baddeleyite (zirconium dioxide), diffusion of interstitial ruthenium, path: the lowest for long-range travel along one line, charge +4 | r2SCAN (remark: a rival form or path lies close; the supercell may bias an open shell's anisotropy; not checked against measurements) | rate of change of the diffusion barrier with equibiaxial tensile strain in the (001) plane: -149 meV/% | strain coefficient of the migration energy under uniaxial tension along [100]: 12 meV/%
hexagonal lanthana, diffusion of interstitial ruthenium, path: the lowest for long-range travel within one plane, charge +1 | PBEsol (remark: the supercell may bias an open shell's anisotropy; not checked against measurements) | rate of change of the diffusion barrier with equibiaxial tensile strain in the (001) plane: -81 meV/% | minimum strain derivative of the migration barrier over orientations, uniaxial stress along [100] (tensile strain positive): -80 meV/% | (∂Em/∂ε)_max over orientations, uniaxial stress along [100], tension positive: 17 meV/%
beta-silicon nitride, diffusion of interstitial titanium, path: the lowest for long-range travel along one line, charge +2 | r2SCAN (remark: the supercell may bias an open shell's anisotropy; not checked against measurements) | rate of change of the diffusion barrier with equibiaxial tensile strain in the (001) plane: -38 meV/% | minimum strain derivative of the migration barrier over orientations, uniaxial stress along [100] (tensile strain positive): -80 meV/% | (∂Em/∂ε)_max over orientations, uniaxial stress along [100], tension positive: 42 meV/%
4H-silicon carbide, diffusion of the Al_Si-V_Si complex, path: the lowest for long-range travel within one plane, charge -1 | HSE06 (remark: a rival form or path lies close; the pair may not be bound; the supercell may bias an open shell's anisotropy; not checked against measurements) | rate of change of the diffusion barrier with equibiaxial tensile strain in the (001) plane: -322 meV/% | minimum strain derivative of the migration barrier over orientations, uniaxial stress along [100] (tensile strain positive): -192 meV/% | (∂Em/∂ε)_max over orientations, uniaxial stress along [100], tension positive: -21 meV/%
2H-aluminum nitride, diffusion of interstitial vanadium, path: the lowest for long-range travel within one plane, charge +2 | r2SCAN (remark: depends on the cell's size; a rival form or path lies close; the supercell may bias an open shell's anisotropy; not checked against measurements) | rate of change of the diffusion barrier with equibiaxial tensile strain in the (001) plane: 98 meV/% | minimum strain derivative of the migration barrier over orientations, uniaxial stress along [100] (tensile strain positive): 25 meV/% | (∂Em/∂ε)_max over orientations, uniaxial stress along [100], tension positive: 40 meV/%
β-gallium(III) oxide, diffusion of interstitial copper, path: the lowest for long-range travel along one line, charge +2 | r2SCAN (remark: a rival form or path lies close; the supercell may bias an open shell's anisotropy; not checked against measurements) | rate of change of the diffusion barrier with equibiaxial tensile strain in the (001) plane: -92 meV/% | strain coefficient of the migration energy under uniaxial tension along [100]: -28 meV/%
ordered Hf0.5Zr0.5O2 (Pc), diffusion of interstitial manganese, an ordered alloy, path: the lowest for long-range travel along one line, charge +3 | r2SCAN (remark: a rival form or path lies close; the supercell may bias an open shell's anisotropy; not checked against measurements) | rate of change of the diffusion barrier with equibiaxial tensile strain in the (001) plane: -64 meV/% | strain coefficient of the migration energy under uniaxial tension along [100]: -62 meV/%
HfO2 (Pca21), Fe migration by the interstitial mechanism, path: the lowest for long-range travel along one line, charge +3 | PBEsol (remark: a change of spin could lower the barrier; a rival form or path lies close; the supercell may bias an open shell's anisotropy; not checked against measurements) | rate of change of the diffusion barrier with equibiaxial tensile strain in the (001) plane: 73 meV/% | strain coefficient of the migration energy under uniaxial tension along [100]: 57 meV/%
cassiterite (stannic oxide), diffusion of interstitial cobalt, path: the lowest for long-range travel along one line, charge +2 | r2SCAN (remark: the supercell may bias an open shell's anisotropy; not checked against measurements) | rate of change of the diffusion barrier with equibiaxial tensile strain in the (001) plane: -16 meV/% | strain coefficient of the migration energy under uniaxial tension along [100]: -3 meV/%